Simulation summary

At the PBEsol on HSE06 geometries level, La on Hf's site next to Zr on Hf's site in monoclinic HfO2 [P21/c] (charge +2, spin 3/2, about C1 symmetry, nucleus: Hf with 7 O at 2.00 to 2.30 Å, 7.45 Å from the atom with the most spin) (remark: the isotropic part lacks core polarization) shows an isotropic ¹⁷⁷Hf hyperfine coupling a of -5.18 MHz and an axial ¹⁷⁷Hf hyperfine coupling b (A∥ = a + 2b) of 0.48 MHz.
According to rev-vdW-DF2//r²SCAN+rVV10, the reaction H(g) → H(surface) on initially bare cubic TaN(100), after adsorbing 1.3 H per nm² (0.77 nm² cell) (remark: not checked against measurements; the starting surface has a lower form) has a mean reaction energy (from zero up to this coverage) of -2.77 eV.
At the LAK on r²SCAN geometries level, a Ga atom (neighbours O at 1.79, 1.88 and 1.90 Å; nearest metal Ga at 2.96 Å; 2.49 Å from the defect) with the most spin in its sphere at an O vacancy holding one H (charge 0; as H on metal; the missing O was bonded to 4 Ga; nearest metals Ga at 1.9 Å, Ga at 2.1 Å, Ga at 2.5 Å, Ga at 2.5 Å and Ga at 2.6 Å) in amorphous indium-gallium oxide (1:5 In:Ga) (remark: not checked against measurements; a learned potential made the glass; it may ionize in a larger cell; the isotropic part lacks core polarization; this form is never the stable one in HSE06) shows an isotropic ⁶⁹Ga hyperfine coupling of 2574 MHz, a principal ⁶⁹Ga hyperfine value (smallest in size) of 2493 MHz, a principal ⁶⁹Ga hyperfine value (middle in size) of 2496 MHz and a principal ⁶⁹Ga hyperfine value (largest in size) of 2733 MHz.
At the r²SCAN on HSE06 geometries level, a Zr-for-Al substitution paired with a La-for-Al substitution in alpha-Al2O3 (charge 0, spin 1/2, about C3 symmetry, nucleus: Zr with 6 O at 2.08 to 2.13 Å, part of the defect and with the most spin) (remark: not checked against measurements) shows a quadrupole coupling eQVzz/h of ⁹¹Zr of 6.33 MHz.
According to HSE06-D3(BJ)//r²SCAN+rVV10, the etch step SF4(g) → F (on 1 Ga) + SF3 (on 1 P) (SF4 breaking its S-F bond) on adsorbate-free GaP(110) (1.25 nm² surface cell) (remark: not checked against measurements) has a reaction energy (from the separated reactants to the product) of -0.85 eV.
At the r²SCAN+rVV10 level, AlEt3 adsorbed on GaN(0001), with NH2 on three in four of the top Ga atoms and NH3 on the rest (molecular adsorbate, areal density 0.95 nm⁻²) (remark: the slab has an unscreened polarization field) shows a shortest bond from adsorbate Al to surface N of 2.10 Å and a largest change in Al-C bond length on adsorption of 0.038 Å.
At the r²SCAN+rVV10 level, La/Ta-codoped ZrO2 in the antipolar Pbca phase, 6.25 cation% La and 6.25 cation% Ta (film constrained in plane to the (001) net of the polar phase, biaxially strained by -2%, own lowest-energy orientation, alloy modeled by one Zr28La2Ta2O64 SQS) (remark: not checked against measurements) shows a shortest edge of the pseudocubic cell of 4.995 Å, a middle edge of the pseudocubic cell of 5.185 Å and a longest edge of the pseudocubic cell of 5.283 Å.
According to HSE06 on r²SCAN geometries, an O atom (bonded to 1 In, 2 Ga and 1 Zn; to 1 In, 1 Ga and 1 Zn without the defect; 3.33 Å from the defect) at interstitial H (charge -1; as a hydroxyl; nearest metals Ga at 2.3 Å, Ga at 2.3 Å, Zn at 2.8 Å, Zn at 3.0 Å and In at 3.0 Å) in amorphous phase of In-Ga-Zn-O with 1:2:1 cation stoichiometry (remark: such values missed their lab check; a learned potential made the glass; metals trap two of the electrons, and in HSE06 such forms are almost never as stable as charge +1; includes a lasting rearrangement of the glass) has a quadrupole coupling C_Q of ¹⁷O of 1.57 MHz.
At the r2SCAN meta-GGA level, Cu on In's site at the In core of the Lomer edge dislocation in InP [F-43m] (Burgers vector 1/2⟨110⟩, line along ⟨110⟩, glide plane (001), core structure: 5/7 ring, one defect per 16.7 Å of line) (remark: the crystal between the cell's cores is strongly sheared) shows a distance from Cu to its nearest atom (in the bulk, charge -2) of 2.31 Å and a Löwdin charge of Cu (in the bulk, charge -2) of 0.76 e.
At the LAK on r²SCAN geometries level, a Ga atom (bonded to 4 O; 3.06 Å from the defect) at interstitial H (charge +1; as a hydroxyl; nearest metals Ga at 2.5 Å, In at 2.7 Å, Zn at 2.7 Å, Zn at 2.7 Å and Zn at 2.9 Å) in amorphous phase of In-Ga-Zn-O with 1:1:2 cation stoichiometry (remark: such values missed their lab check; a learned potential made the glass) shows a quadrupole coupling C_Q of ⁷¹Ga of 26.5 MHz.
According to RPBE, a Si DB backed by three O atoms near the Si(110)/SiO2 interface (4.3 Å into the amorphous SiO2 from interface 2, total charge 0, reaction: Si-H + HF → Si-F + H2) (remark: one path at one site in one model; the reactants have a lower arrangement; not checked against measurements) has a forward barrier of 1.19 eV and a reaction energy (final less initial state) of -1.30 eV.
According to PBEsol on rescaled r²SCAN geometries, a free-standing 1.31 nm thick (110) film of Ru2Al3 [I4/mmm] (6 atomic layers) (remark: this method missed its lab check on elements' work functions) has a work function of 4.66 eV.
At the rev-vdW-DF2 with HSE06 band edges level, a Sb-for-Mg substitution in Al2MgO4 spinel [Fd-3m, No. 227] (using elemental reference phases for the atomic chemical potentials) (remark: not checked against measurements) shows a formation energy with Fermi level in mid gap of 6.44 eV and a most stable charge with Fermi level in mid gap of 1 e.
According to r²SCAN+rVV10, the reaction Ge-O + NH3 → Ge-NH2 + H-O of one molecule with one Ge-O bond in a-GeO2 (at one 1.76 Å bond picked as typical, with the attacked Ge bonded to O at 1.74, O at 1.75, O at 1.76 and O at 1.77 Å, and the leaving O to 2 Ge at an angle of 126° to the bond, in the product) (remark: a learned potential made the glass; other bonds change too; the attacked bond doesn't fully break) has a distance from the attacked Ge to the leaving O of 1.91 Å, a distance from the attacked Ge to the molecule's N of 2.05 Å, a distance from the molecule's N to the transferred H of 3.34 Å and a distance from the leaving O to the transferred H of 0.99 Å.
At the HSE06 hybrid DFT level, an Au-for-Zr substitution in m-ZrO2 (total magnetic moment 0 μB for q = +1 and 1 μB for q = 0) (remark: one charge is never the lowest (negative U); such values missed their lab check) shows a relaxation energy (charge 0, from the geometry of charge +1) of 2.63 eV.
According to LAK on r²SCAN geometries, an In atom (neighbours O at 2.02, 2.07, 2.09 and 2.13 Å; nearest metal In at 3.20 Å; 3.0 Å from the defect) at interstitial H (charge +1; as a hydroxyl; nearest metals Zn at 2.4 Å, In at 2.7 Å, In at 2.8 Å, In at 3.0 Å and In at 3.5 Å) in amorphous indium-zinc oxide (5:1 In:Zn) (remark: such values missed their lab check, which had only other elements; a learned potential made the glass) has a quadrupole coupling C_Q of ¹¹⁵In of 217 MHz and a field-gradient asymmetry η of 0.79.
According to rev-vdW-DF2, Al(CH3CH(CH2)CH3)2(acac) adsorbed on Al/Cu-terminated η2-CuAl(001) (axes b < c < a) (acac: acetylacetonate) (remark: this method missed its lab check on binding energies) has a harmonic free energy of adsorption at 10 Pa (200 °C) of -0.81 eV, a harmonic free energy of adsorption at 10 Pa (300 °C) of -0.46 eV and a harmonic free energy of adsorption at 10 Pa (400 °C) of -0.12 eV.
According to optB88-vdW on rev-vdW-DF2 geometries, an ordered monolayer of the phosphonic acid C12H11O3P (R-PO(OH)2 → RPO3H* + ½ H2, R = biphenyl-4-yl) on pristine Al(111) (grafting density 4.84 molecules/nm², 2 per simulation cell) (remark: not checked against measurements; a thicker slab binds a little more weakly) has a reaction energy per molecule (from the uncoated surface and the gas, negative if favourable) of -3.42 eV.
According to DD-r²SCAN, interstitial C paired with a substitutional Bi dopant in diamond cubic Si [Fd-3m, No. 227] (lowest formation energy configuration for each q) has a lowest principal value of the elastic dipole (positive if it expands the crystal) (charge +1, Fermi level at the valence band top) of 6.1 eV, a middle principal value of the elastic dipole (positive if it expands the crystal) (charge +1, Fermi level at the valence band top) of 13.9 eV and a highest principal value of the elastic dipole (positive if it expands the crystal) (charge +1, Fermi level at the valence band top) of 25.4 eV.
According to transition-state theory on PBEsol with r²SCAN+rVV10's prefactor, a single Ir adatom at a B step (with a triangular microfacet), with Al in every second site of its edge, of Ir(111) (remark: the same calculation in r2SCAN+rVV10 missed its lab check on barriers; the adatom is metastable, as it's lower once it enters or rearranges the surface; the added element's arrangement is assumed) has a rate per path of hopping on the terrace (25 °C) of 2.5e+06 s⁻¹, a rate per path of hopping on the terrace (100 °C) of 3.9e+07 s⁻¹, a rate per path of hopping on the terrace (250 °C) of 8.9e+08 s⁻¹ and a rate per path of hopping on the terrace (400 °C) of 5.1e+09 s⁻¹.
According to r2SCAN meta-GGA, ordered Cr-for-Cu substitution (1 per 16 Cu sites) in Cu [Fm-3m, No. 225] (neutral Cu15Cr cell of space group Im-3m, uniaxial tension along [110], other stress components relaxed) (remark: not checked against measurements; earlier instabilities weren't tested) has an ideal tensile strength (first peak of the true stress) of 5.07 GPa, an engineering tensile strain at the peak stress of 7.5 % and a change in the ideal tensile strength from the pure host's of -6.7 %.
At the RPBE on r²SCAN+rVV10 geometries level, a (001)-oriented polar orthorhombic HfO2 film (space group Pca2_1) between two short-circuited RuAl(110) electrodes (8 cation planes thick, CsCl-type RuAl strained to fit the film, abrupt single-domain model, polarization counted from cubic fluorite, polarized from bottom to top, with one O moved from the film's outermost layer into the electrode at the bottom interface, one per 79 Å², neutral cell) (remark: the same calculation in r2SCAN+rVV10 missed its lab check) shows an energy to move that O into the electrode of 2.42 eV.
According to DD-r²SCAN, Ge on Si's site next to N on O's site in alpha-quartz SiO2 [P3221] (in its lowest form at each charge) (remark: not checked against measurements) has a lowest principal value of the elastic dipole (positive if it expands the crystal) (charge -1, Fermi level at the valence band top) of -0.5 eV, a middle principal value of the elastic dipole (positive if it expands the crystal) (charge -1, Fermi level at the valence band top) of 0.5 eV and a highest principal value of the elastic dipole (positive if it expands the crystal) (charge -1, Fermi level at the valence band top) of 5.0 eV.
According to DFT (PBEsol), hexagonal CdSe [P63mc, No. 186] (wurtzite, uniaxial tension along [0001], all other stress components relaxed) (remark: the same calculation in r2SCAN missed its lab check) has an ideal tensile strength (first peak of the true stress) of 8.92 GPa.
According to HSE06 on r²SCAN geometries, an H atom (of a hydroxyl; nearest O at 0.967 and 2.26 Å; its O has In at 2.18 Å (which has 6 O), In at 2.19 Å (6 O)) at an O vacancy holding two H (charge +2; as one H on metal and a hydroxyl; the missing O was bonded to 2 In and 2 Zn; nearest metals Zn at 1.9 Å, In at 2.4 Å, Zn at 2.7 Å, In at 2.7 Å and Zn at 3.1 Å) in amorphous indium-zinc oxide (1:2 In:Zn) (remark: such values missed their lab check, which had only other elements; a learned potential made the glass) has a quadrupole coupling C_Q of ²H of 0.298 MHz and a field-gradient asymmetry η of 0.06.
According to r²SCAN with semicore states, the 102 O atoms in amorphous In-Ga-Zn oxide (In:Ga:Zn = 1:4:1) (defect-free, quenched sample 4) (remark: such values missed their lab check; a learned potential made the glass) has a mean size of the quadrupole coupling C_Q of ¹⁷O (over all) of 4.45 MHz, a mean size of the quadrupole coupling C_Q of ¹⁷O (over the 75 bonded to 3 metals) of 5.04 MHz and a mean size of the quadrupole coupling C_Q of ¹⁷O (over the 26 bonded to 4 metals) of 2.83 MHz.
According to r2SCAN meta-GGA, N on C's site next to interstitial H in 4H-SiC [P63mc] (in its lowest form at each charge) (remark: not checked against measurements) has a lowest principal value of the elastic dipole (positive if it expands the crystal) (charge 0) of -2.9 eV, a middle principal value of the elastic dipole (positive if it expands the crystal) (charge 0) of 0.5 eV and a highest principal value of the elastic dipole (positive if it expands the crystal) (charge 0) of 2.1 eV.
At the r²SCAN+rVV10 level, the Al_3 cluster on Mo(110) with a 1/2 ML (2×1) O overlayer in threefold hollows (lowest-energy motif found, surface reactions not excluded) (remark: it reacts with the surface, and a lower structure may well be missing) shows a shortest Al-Al distance within the cluster of 2.57 Å, a shortest distance to a surface O atom of 1.72 Å, a net Bader charge on the cluster of 4.17 e, a net Hirshfeld spin moment on the cluster of 0.0 μB and an adhesion energy against the free cluster frozen in this shape (positive if bound) of 9.01 eV.
According to PBE0-D3(BJ) on a saddle from the learned potential OrbMol-v2, the gas-phase ligand exchange NbCp(CO)4 + AlCl3 → NbCl(CO)4 + AlCpCl2 (remark: not checked against measurements; DFT didn't confirm this saddle) has a transition-state electronic energy relative to the separated reactants (singlet path, step 2 of 2) of 36.3 kJ/mol.
According to r²SCAN on HSE06 geometries, a P-for-Si substitution paired with a Hf-for-Si substitution in β-Si3N4 (charge 0, spin 1/2, about C1 symmetry, nucleus: Hf with 5 N at 1.99 to 2.71 Å, part of the defect and with the most spin) (remark: this charge is never the stable one) has a net spin on the atom (in its Voronoi cell) of 0.363 electrons.
At the HSE06 on r²SCAN geometries level, a Zn atom (bonded to 4 O; 3.45 Å from the defect) at an O vacancy with one H 2.6 Å away (charge -1; as H on metal; the missing O was bonded to 3 Ga; the metals nearest to the vacant site are Ga at 1.4 Å, Ga at 1.6 Å, Ga at 2.2 Å, Ga at 3.4 Å and Zn at 3.4 Å) in amorphous Ga-Zn oxide (Ga:Zn = 2:1) (remark: such values missed their lab check; a learned potential made the glass; metals trap two of the electrons) shows a quadrupole coupling C_Q of ⁶⁷Zn of -19.5 MHz.
According to LC-ωPBE-D3(BJ)/SMD//B3LYP-D4 with no outer waters, the aqueous equilibrium [TeO(OH)2(H2O)] + C6H6O2 ⇌ [Te(C6H4O2)(OH)2] + 2 H2O (ligand, in any protonation state: catecholate) (remark: not checked against measurements, and ωB97M-V/SMD's mean absolute error on binding constants is 9.3 log units) has a log10 of the equilibrium constant at 25 °C of 4.9.